Simulation summary

We ran r²SCAN on Nb at the Σ7 (321)/[-111] symmetric tilt GB in bcc Mo (segregation site: most compressed Mo, boundary area per solute atom = 0.93 nm²) (remark: this method missed its lab check) and found that its energy of the segregated solute minus that of the solute on a substitutional site in bulk Mo is 0.32 eV.